Relaxed structures from a DFT study of CH3N adsorbed on Al/Cu-terminated θ-CuAl2(101)

They can include metastable forms and reference structures, such as a clean host or a free molecule. Learned potentials proposed many of the starting structures, and made any amorphous part.

A slab (Al48CCu24H3N), relaxed in rev-vdW-DF2 with the first 30 atoms held:
77
Lattice="12.0884 0 0 -3.0221 11.6434 0 0 0 22.5" pbc="T T F"
Al 3.979 2.763 6
Al 10.023 2.763 6
Al 0.957 6.644 6
Al 7.001 6.644 6
Al -2.065 10.525 6
Al 3.979 10.525 6
Cu 0 1.254 6.348
Cu 6.044 1.254 6.348
Cu 3.022 5.135 6.348
Cu 9.066 5.135 6.348
Cu 0 9.016 6.348
Cu 6.044 9.016 6.348
Al 0.957 3.626 6.696
Al 7.001 3.626 6.696
Al 3.979 7.507 6.696
Al 10.023 7.507 6.696
Al 0.957 11.388 6.696
Al 7.001 11.388 6.696
Al 2.065 1.235 7.896
Al 8.11 1.235 7.896
Al -0.957 5.116 7.896
Al 5.088 5.116 7.896
Al 2.065 8.997 7.896
Al 8.11 8.997 7.896
Cu 3.022 3.607 8.244
Cu 9.066 3.607 8.244
Cu 0 7.488 8.244
Cu 6.044 7.488 8.244
Cu 3.022 11.369 8.244
Cu 9.066 11.369 8.244
Al 5.077 2.082 8.595
Al 11.103 2.071 8.616
Al 2.057 5.969 8.59
Al 8.095 5.968 8.581
Al -0.959 9.851 8.592
Al 5.066 9.851 8.59
Al 0.956 3.567 9.737
Al 10.034 7.44 9.748
Al 3.995 7.452 9.749
Al 7.012 3.579 9.753
Al 0.963 11.343 9.801
Al 7.002 11.324 9.767
Cu 3.022 2.04 10.126
Cu -0.001 5.916 10.145
Cu 6.041 5.933 10.14
Cu 9.056 9.809 10.136
Cu 9.014 2.041 10.171
Cu 3.007 9.812 10.152
Al 0.974 0.525 10.518
Al 4.014 4.364 10.482
Al 10.064 4.362 10.515
Al 0.984 8.236 10.481
Al 7.013 8.267 10.498
Al 6.827 0.55 10.613
Al 8.107 5.889 11.628
Al -0.992 9.721 11.61
Al 5.043 9.769 11.627
Al 11.132 2.016 11.695
Al 2.021 5.87 11.682
Cu 9.062 0.439 12.032
Al 4.864 2.165 11.995
Cu 6.114 4.366 12.033
Cu 3.06 8.159 12.019
Cu 9.09 8.199 12.026
Cu 2.984 0.34 12.094
Cu 0.043 4.304 12.052
Al 2.06 2.974 12.307
Al -1.334 6.415 12.339
Al 4.713 6.405 12.342
Al 7.7 10.291 12.34
Al 7.656 2.523 12.367
Al 1.64 10.183 12.362
N 3.39 2.027 13.222
C 3.539 1.898 14.684
H 4.264 1.107 14.936
H 3.899 2.843 15.126
H 2.584 1.637 15.166

A slab (Al48CCu24H3N), relaxed in rev-vdW-DF2 with the first 30 atoms held:
77
Lattice="12.0884 0 0 -3.0221 11.6434 0 0 0 22.5" pbc="T T F"
Al 3.979 2.763 6
Al 10.023 2.763 6
Al 0.957 6.644 6
Al 7.001 6.644 6
Al -2.065 10.525 6
Al 3.979 10.525 6
Cu 0 1.254 6.348
Cu 6.044 1.254 6.348
Cu 3.022 5.135 6.348
Cu 9.066 5.135 6.348
Cu 0 9.016 6.348
Cu 6.044 9.016 6.348
Al 0.957 3.626 6.696
Al 7.001 3.626 6.696
Al 3.979 7.507 6.696
Al 10.023 7.507 6.696
Al 0.957 11.388 6.696
Al 7.001 11.388 6.696
Al 2.065 1.235 7.896
Al 8.11 1.235 7.896
Al -0.957 5.116 7.896
Al 5.088 5.116 7.896
Al 2.065 8.997 7.896
Al 8.11 8.997 7.896
Cu 3.022 3.607 8.244
Cu 9.066 3.607 8.244
Cu 0 7.488 8.244
Cu 6.044 7.488 8.244
Cu 3.022 11.369 8.244
Cu 9.066 11.369 8.244
Al 5.061 2.078 8.594
Al 11.109 2.072 8.6
Al 2.046 5.96 8.596
Al 8.098 5.975 8.577
Al -0.974 9.847 8.589
Al 5.056 9.843 8.59
Al 3.99 7.449 9.731
Al 0.952 3.572 9.753
Al 7.008 3.56 9.75
Al 10.039 7.448 9.752
Al 0.957 11.328 9.763
Al 7 11.329 9.753
Cu 9.03 2.031 10.143
Cu 3.003 2.056 10.148
Cu 6.058 5.923 10.125
Cu 9.043 9.809 10.138
Cu 0.019 5.906 10.185
Cu 2.983 9.772 10.158
Al 0.964 0.498 10.524
Al 6.986 0.466 10.512
Al 4.011 4.406 10.455
Al 10.011 4.364 10.528
Al 6.99 8.275 10.495
Al 0.954 8.193 10.556
Al 8.061 5.908 11.645
Al -1.01 9.759 11.637
Al 11.069 1.941 11.658
Al 5.034 1.988 11.668
Al 5.015 9.727 11.669
Al 2.053 5.754 11.848
Cu 3.033 0.431 12.048
Cu 9.048 0.401 12.03
Cu 6.065 4.305 12.019
Cu 3.016 8.124 12.044
Cu 9.052 8.215 12.024
Cu -0.156 4.261 12.078
Al 7.691 2.497 12.34
Al 1.856 2.636 12.301
Al -1.382 6.461 12.322
Al 4.782 6.469 12.293
Al 1.646 10.258 12.338
Al 7.697 10.296 12.341
N 1.658 4.338 13.072
C 1.649 4.551 14.534
H 1.119 5.482 14.799
H 2.68 4.624 14.92
H 1.145 3.725 15.062

A slab (Al48CCu24H3N), relaxed in rev-vdW-DF2 with the first 30 atoms held:
77
Lattice="12.0884 0 0 -3.0221 11.6434 0 0 0 22.5" pbc="T T F"
Al 3.979 2.763 6
Al 10.023 2.763 6
Al 0.957 6.644 6
Al 7.001 6.644 6
Al -2.065 10.525 6
Al 3.979 10.525 6
Cu 0 1.254 6.348
Cu 6.044 1.254 6.348
Cu 3.022 5.135 6.348
Cu 9.066 5.135 6.348
Cu 0 9.016 6.348
Cu 6.044 9.016 6.348
Al 0.957 3.626 6.696
Al 7.001 3.626 6.696
Al 3.979 7.507 6.696
Al 10.023 7.507 6.696
Al 0.957 11.388 6.696
Al 7.001 11.388 6.696
Al 2.065 1.235 7.896
Al 8.11 1.235 7.896
Al -0.957 5.116 7.896
Al 5.088 5.116 7.896
Al 2.065 8.997 7.896
Al 8.11 8.997 7.896
Cu 3.022 3.607 8.244
Cu 9.066 3.607 8.244
Cu 0 7.488 8.244
Cu 6.044 7.488 8.244
Cu 3.022 11.369 8.244
Cu 9.066 11.369 8.244
Al 5.079 2.088 8.591
Al 11.117 2.087 8.581
Al 2.063 5.97 8.593
Al 8.088 5.97 8.59
Al -0.986 9.833 8.616
Al 5.077 9.844 8.596
Al 0.968 3.558 9.748
Al 7.017 3.57 9.749
Al 0.956 11.33 9.737
Al 10.024 7.444 9.767
Al 3.986 7.462 9.802
Al 7.011 11.341 9.753
Cu 3.021 2.035 10.145
Cu 9.063 2.052 10.14
Cu -0.01 5.928 10.136
Cu 3.022 9.802 10.126
Cu 6.029 5.93 10.152
Cu 9.014 9.803 10.171
Al 0.998 0.481 10.516
Al 7.035 0.483 10.482
Al 4.006 4.354 10.482
Al 10.034 4.386 10.498
Al 0.974 8.287 10.518
Al 6.827 8.313 10.613
Al 11.129 2.008 11.628
Al 2.03 5.84 11.61
Al 8.065 5.889 11.628
Al 5.043 1.99 11.682
Al -0.956 9.778 11.696
Cu 9.134 0.484 12.033
Cu 0.023 4.317 12.025
Cu 6.083 4.278 12.019
Cu 9.062 8.202 12.033
Al 4.861 9.928 11.997
Cu 3.065 0.423 12.052
Cu 2.983 8.101 12.095
Al 1.688 2.534 12.339
Al 7.735 2.524 12.342
Al -1.365 6.41 12.34
Al 2.06 10.738 12.307
Al 4.662 6.301 12.363
Al 7.654 10.284 12.367
N 3.387 9.789 13.223
C 3.536 9.663 14.685
H 4.26 8.872 14.941
H 3.897 10.609 15.124
H 2.58 9.405 15.169

A slab (Al48CCu24H3N), relaxed in rev-vdW-DF2 with the first 30 atoms held:
77
Lattice="12.0884 0 0 -3.0221 11.6434 0 0 0 22.5" pbc="T T F"
Al 3.979 2.763 6
Al 10.023 2.763 6
Al 0.957 6.644 6
Al 7.001 6.644 6
Al -2.065 10.525 6
Al 3.979 10.525 6
Cu 0 1.254 6.348
Cu 6.044 1.254 6.348
Cu 3.022 5.135 6.348
Cu 9.066 5.135 6.348
Cu 0 9.016 6.348
Cu 6.044 9.016 6.348
Al 0.957 3.626 6.696
Al 7.001 3.626 6.696
Al 3.979 7.507 6.696
Al 10.023 7.507 6.696
Al 0.957 11.388 6.696
Al 7.001 11.388 6.696
Al 2.065 1.235 7.896
Al 8.11 1.235 7.896
Al -0.957 5.116 7.896
Al 5.088 5.116 7.896
Al 2.065 8.997 7.896
Al 8.11 8.997 7.896
Cu 3.022 3.607 8.244
Cu 9.066 3.607 8.244
Cu 0 7.488 8.244
Cu 6.044 7.488 8.244
Cu 3.022 11.369 8.244
Cu 9.066 11.369 8.244
Al 5.047 2.078 8.613
Al 11.114 2.078 8.589
Al 2.055 5.979 8.578
Al 8.086 5.974 8.573
Al -0.996 9.829 8.572
Al 5.069 9.85 8.578
Al 0.929 3.608 9.716
Al 3.996 7.445 9.746
Al 10.015 7.464 9.731
Al 0.969 11.289 9.716
Al 7.021 3.565 9.757
Al 7.007 11.337 9.77
Cu 9.069 2.034 10.143
Cu 6.032 5.916 10.136
Cu -0.018 5.957 10.121
Cu 3 9.787 10.134
Cu 2.938 2.019 10.179
Cu 9.037 9.828 10.184
Al 6.974 0.491 10.499
Al 3.982 4.388 10.477
Al 10.034 4.431 10.48
Al 1.011 8.219 10.473
Al 6.981 8.239 10.467
Al 0.979 0.401 10.725
Al 5.042 2.065 11.649
Al 8.061 5.884 11.644
Al -0.946 9.664 11.606
Al 4.969 9.704 11.643
Al 2.019 5.828 11.674
Al 10.83 2.215 11.936
Cu 3.256 0.365 11.978
Cu 9.002 0.396 12.026
Cu 6.087 4.317 12.024
Cu -0.035 4.43 12.029
Cu 3.042 8.117 12.022
Cu 9.052 8.189 12.024
Al 1.656 2.701 12.248
Al 4.695 6.371 12.338
Al -1.344 6.494 12.335
Al 7.503 10.121 12.322
N 0.32 1.24 12.359
Al 7.71 2.521 12.359
Al 1.7 10.155 12.388
C 0.406 0.618 13.701
H 1.333 0.025 13.809
H 8.618 11.587 13.908
H 0.402 1.389 14.495
